With r2SCAN+rVV10, we obtain for a shorted thin-film capacitor of wurtzite-structured Al0.75Sc0.25N(0001) with Si-terminated CoSi2(111) as top and bottom electrodes (8 cation planes thick, ordered alloy with zigzag chains of the rarer cation, fluorite-type CoSi2 strained to fit the film, abrupt single-domain model) (remark: not checked against measurements) an average out-of-plane polar cation–anion displacement in the bulk of 0.55 Å.
Calculations on a shorted capacitor of polar (Pca21) HfO2 (001) between Rh(111) electrodes (8 cation planes thick, fcc Rh strained to fit the film, abrupt single-domain model, polarization counted from cubic fluorite) with r2SCAN+rVV10 (remark: not checked against measurements) yield an average out-of-plane polar cation–anion displacement in the bulk of 0.29 Å.
With r2SCAN+rVV10, we obtain for an MFM capacitor at 0 V (ferroelectric: tetragonal P4mm BaTiO3 (001), both electrodes: Pt (001)) (9 cation planes thick, ending in TiO2, fcc Pt strained to fit the film, abrupt single-domain model, polarity named as it started) (remark: not checked against measurements) an average out-of-plane polar cation–anion displacement in the bulk of 0.14 Å.
Calculations on a shorted capacitor of tetragonal (P4mm) PbTiO3 (001) between Rh-ended RhAl(001) electrodes (16 cation planes thick, ending in TiO2 below and PbO above, CsCl-type RhAl strained to fit the film, abrupt single-domain model, polarized away from the top interface) with r2SCAN+rVV10 (remark: not checked against measurements) yield an average out-of-plane polar cation–anion displacement in the bulk of 0.41 Å.
Calculations on a w-AlN(0001) capacitor (Al(111) electrodes, shorted, V = 0) (8-cation-layer film, fcc Al electrodes strained to the film's lattice, monodomain, sharp interfaces) with r2SCAN+rVV10 (remark: not checked against measurements) yield an average out-of-plane polar cation–anion displacement in the bulk of 0.59 Å.
Calculations on ferroelectric orthorhombic (Pca2_1) Hf0.5Zr0.5O2(001) sandwiched between CoAl(110) electrodes under short-circuit conditions (8 cation planes in the ordered alloy film, lattice mismatch taken up by straining the CsCl-type CoAl, sharp-interface monodomain model, polarization relative to the cubic fluorite parent) with r2SCAN+rVV10 (remark: not checked against measurements) yield an average out-of-plane polar cation–anion displacement in the bulk of 0.29 Å.
With r2SCAN+rVV10, we obtain for a shorted thin-film capacitor of wurtzite-structured Al0.67Sc0.33N(0001) with Al-terminated IrAl(001) as top and bottom electrodes (thickness 8 cation layers, zigzag-chain ordering of the minority cation, IrAl in the CsCl structure strained to the film's in-plane lattice, single domain, abrupt interfaces) (remark: not checked against measurements) an average out-of-plane polar cation–anion displacement in the bulk of 0.50 Å.
With r2SCAN+rVV10, we obtain for an MFM capacitor at 0 V (ferroelectric: tetragonal P4mm PbTiO3 (001), both electrodes: Pt (001)) (9 cation planes thick, ending in PbO, fcc Pt strained to fit the film, abrupt single-domain model) (remark: not checked against measurements) an average out-of-plane polar cation–anion displacement in the bulk of 0.41 Å.
With r2SCAN+rVV10, we obtain for a shorted FeCAP made of (001)-oriented Pca21 Hf0.5Zr0.5O2 and (111)-oriented, nitrogen-terminated VN electrodes (thickness: 8 cation planes, alloy: ordered, electrodes: VN (B1) strained to the film, model: abrupt single-domain, P reference: cubic fluorite) (remark: not checked against measurements) an average out-of-plane polar cation–anion displacement in the bulk of 0.29 Å.
With r2SCAN+rVV10, we obtain for a shorted capacitor of tetragonal (P4mm) BaTiO3 (001) between Al(001) electrodes (16 cation planes thick, ending in TiO2 below and BaO above, fcc Al strained to fit the film, abrupt single-domain model, polarized away from the top interface) (remark: not checked against measurements) an average out-of-plane polar cation–anion displacement in the bulk of 0.14 Å.
With r2SCAN+rVV10, we obtain for a polar o-phase (Pca21) Hf0.5Zr0.5O2 (001) layer between two grounded Co-terminated CoSi2 (001) contacts (8 cation planes across the film, ordered alloy configuration, misfit taken up by straining the fluorite-type CoSi2, abrupt single-domain approximation, P measured from cubic fluorite) (remark: not checked against measurements) an average out-of-plane polar cation–anion displacement in the bulk of 0.29 Å.
With r2SCAN+rVV10, we obtain for a shorted capacitor of wurtzite ZnO (0001) between Ta-ended TaN(111) electrodes (8 cation planes thick, rock-salt TaN strained to fit the film, single domain) (remark: not checked against measurements) an average out-of-plane polar cation–anion displacement in the bulk of 0.63 Å.
Calculations on a w-AlN(0001) capacitor (Pt(111) electrodes, shorted, V = 0) (8-cation-layer film, fcc Pt electrodes strained to the film's lattice, monodomain, sharp interfaces) with r2SCAN+rVV10 (remark: not checked against measurements) yield an average out-of-plane polar cation–anion displacement in the bulk of 0.59 Å.
Calculations on a ferroelectric Pca2_1 HfO2(001) film sandwiched between Mo(110) electrodes under short-circuit conditions (ferroelectric thickness 4 cation layers, mismatch strain applied to the bcc Mo metal, abrupt junctions, one domain, P referred to centrosymmetric cubic fluorite) with r2SCAN+rVV10 (remark: not checked against measurements) yield an average out-of-plane polar cation–anion displacement in the bulk of 0.29 Å.
Calculations on a short-circuited Au(111)/Hf0.5Zr0.5O2(111)/Au(111) capacitor with the film in the ferroelectric Pca2_1 phase (tFE = 6 cation layers, ordered alloy, Au (FCC) strained to match the FE, single domain, abrupt metal/FE interfaces, P = 0 for cubic fluorite) with r2SCAN+rVV10 (remark: not checked against measurements) yield an average out-of-plane polar cation–anion displacement in the bulk of 0.17 Å.
With r2SCAN+rVV10, we obtain for a w-AlN(0001) capacitor (W(110) electrodes, shorted, V = 0) (monodomain ferroelectric 6 cation layers thick, bcc W strained to be commensurate with it, sharp interfaces) (remark: not checked against measurements) an average out-of-plane polar cation–anion displacement in the bulk of 0.59 Å.
Calculations on a shorted thin-film capacitor of wurtzite-structured Ga0.67Sc0.33N(0001) with Ta-terminated TaN(111) as top and bottom electrodes (8 cation planes across the film, ordered cation sublattice with zigzag chains of the minority species, film's in-plane lattice imposed on NaCl-type TaN, no domain walls) with r2SCAN+rVV10 (remark: not checked against measurements) yield an average out-of-plane polar cation–anion displacement in the bulk of 0.58 Å.
Calculations on a ferroelectric Pca2_1 HfO2(001) film sandwiched between Pt(111) electrodes under short-circuit conditions (sharp-interface monodomain model, 8 cation planes, fcc Pt strained to the film's in-plane cell, cubic fluorite reference for P) with r2SCAN+rVV10 (remark: not checked against measurements) yield an average out-of-plane polar cation–anion displacement in the bulk of 0.29 Å.
Calculations on a short-circuited capacitor of tetragonal P4mm PbTiO3(001) with TiN(001) electrodes (17 cation planes thick, ending in PbO, rock-salt TiN strained to fit the film, abrupt single-domain model) with r2SCAN+rVV10 (remark: not checked against measurements) yield an average out-of-plane polar cation–anion displacement in the bulk of 0.41 Å.
Calculations on a shorted thin-film capacitor of wurtzite-structured Al0.75Y0.25N(0001) with Ta-terminated TaN(111) as top and bottom electrodes (idealized single-domain stack with sharp interfaces, film of 8 cation planes with minority cations ordered in zigzag chains, its in-plane lattice imposed on TaN (NaCl prototype)) with r2SCAN+rVV10 (remark: not checked against measurements) yield an average out-of-plane polar cation–anion displacement in the bulk of 0.57 Å.
Calculations on a shorted thin-film capacitor of wurtzite-structured AlN(0001) with Al-terminated NiAl(001) as top and bottom electrodes (ferroelectric: 8 cation layers, single domain, electrodes: CsCl-type NiAl strained to the ferroelectric, interfaces: abrupt) with r2SCAN+rVV10 (remark: not checked against measurements) yield an average out-of-plane polar cation–anion displacement in the bulk of 0.59 Å.
Calculations on a w-GaN(0001) capacitor (W(110) electrodes, shorted, V = 0) (8 cation planes thick, bcc W strained to fit the film, single domain) with r2SCAN+rVV10 (remark: not checked against measurements) yield an average out-of-plane polar cation–anion displacement in the bulk of 0.64 Å.
Calculations on a shorted thin-film capacitor of wurtzite-structured Al0.67Sc0.33N(0001) with Rh-terminated RhAl(001) as top and bottom electrodes (thickness 8 cation layers, zigzag-chain ordering of the minority cation, RhAl in the CsCl structure strained to the film's in-plane lattice, single domain, abrupt interfaces) with r2SCAN+rVV10 (remark: not checked against measurements) yield an average out-of-plane polar cation–anion displacement in the bulk of 0.50 Å.
Calculations on a short-circuited SrMoO3(001)/wurtzite Al0.67Sc0.33N(0001)/SrMoO3(001) capacitor with MoO2-terminated electrodes (8 cation planes thick, ordered alloy with zigzag chains of the rarer cation, cubic perovskite SrMoO3 strained to fit the film, single domain, polarity named as it started) with r2SCAN+rVV10 (remark: not checked against measurements) yield an average out-of-plane polar cation–anion displacement in the bulk of 0.50 Å.